First-principles data

Crystal & Symmetry & Case & Theory & Remark & B$_0$ [GPa] & measured \\
\hline
InBeN & Cmce & - & DFT (PBEsol) & - & 82 & - \\
Al2AsSb & P-4m2 & - & WC & - & 62 & - \\
GaN & P-6m2 & - & vdW-DF-C09 & doubtful: it relaxed to a cell whose proportions differ from the given one's by over 8% & 109 & GaN (hexagonal): bulk modulus 210 GPa (derived from measured elastic constants, Brillouin scattering) \\
MoSi$_2$C$_3$ & P6$_3$mc & - & PET-OMat-S (machine-learned potential) & - & 203 & - \\
RuCoNi & Cm & - & SevenNet-0 (machine-learned potential) & - & 227 & - \\
Ba₂HfNbO₆ & P4/mmm, No. 123 & - & MACE-MPA-0 (machine-learned potential) & - & 155 & - \\
ordered Lu$_3$Ga$_{0.5}$Al$_{0.5}$C & P4/mmm & - & PET-OMat-S (machine-learned potential) & - & 86 & - \\
K$_2$LaScTe$_4$ & C2/m & - & MACE-MPA-0+D3(BJ) (machine-learned potential) & - & 28 & - \\
In4Se3S & P3m1 & P3m1 order with 0% unlike pairs & PET-MAD-S 1.6+D3(BJ) (machine-learned potential) & - & 30 & - \\
B1 GaP & - & - & DFT (PBEsol) & - & 97 & GaP (zincblende, F-43m): bulk modulus 87.4 GPa (EXAFS) \\
Sn$_7$Si$_5$ & Cm & - & SevenNet-0 (machine-learned potential) & - & 49 & - \\
Co2NiAl6 & P-3m1 & - & SevenNet-0 (machine-learned potential) & - & 132 & - \\
NiO & P4$_2$/mmc & - & DFT (PBEsol) & - & 211 & NiO (halite, Fm-3m): bulk modulus 199 GPa (static compression) \\
diamond cubic Si & Fd$\bar{3}$m & - & spline MEAM (force field) & - & 97 & bulk modulus 99 GPa (diamond) \\
B2 AuMg & Pm-3m & - & PET-OMat-S (machine-learned potential) & - & 81 & - \\
Mg$_2$CuCd & Fm$\bar{3}$m & in the Mg$_2$AuCd lattice & DFT (PBEsol) & - & 51 & - \\
Co$_3$Pd & C2/m & - & EAM (force field) & - & 175 & - \\
AgAlAs₂P₂ & C2, No. 5 & - & MACE-MPA-0 (machine-learned potential) & - & 40 & - \\
InCrV2O8 & C2/m & - & PET-OMat-S (machine-learned potential) & - & 84 & - \\
Ta2S5 & Pmmn & - & DFT (PBE) & doubtful: it relaxed to a cell whose proportions differ from the given one's by over 8% & 13 & - \\
KYSn$_2$O$_6$ & Fm$\bar{3}$m & - & MACE-MPA-0 (machine-learned potential) & - & 150 & - \\
rock-salt InSe & - & - & DFT (PBE) & - & 50 & bulk modulus 51.2 GPa (rock-salt, high-pressure phase, equation of state extrapolated to zero pressure, powder XRD) \\
ordered In$_{1.5}$Ga$_{0.5}$S$_3$ & R3 & - & MACE-MPA-0 (machine-learned potential) & - & 77 & - \\
Ba$_2$ZrPbO$_6$ & Fm$\bar{3}$m & - & DFT (PBEsol) & - & 142 & - \\
Pb$_2$Si$_6$CGe$_7$ & P3m1 & - & PET-OMat-S (machine-learned potential) & - & 61 & - \\
rock-salt NbC & Fm-3m & - & r²SCAN+SOC & - & 313 & bulk modulus 320 GPa (298 K, isothermal) \\
Pb$_4$SnSe$_5$ & I4/mmm & - & DFT (PBE) & - & 47 & - \\
CsCdCl$_3$ & R3m & in the CsGeCl$_3$ lattice & DFT (PBEsol) & - & 29 & - \\
InGaSe2 & R3m & - & PBE+D3 & - & 28 & - \\
IrPd$_7$Ge$_2$Si$_6$ & Pm & - & PET-OMat-S (machine-learned potential) & - & 144 & - \\
Fe & Fm$\bar{3}$m & - & DFT (r2SCAN) & doubtful & 319 & Fe (bcc, Im-3m): bulk modulus 172 GPa \\
Sb$_2$Se$_2$Te & R$\bar{3}$m & - & rVV10 & - & 38 & - \\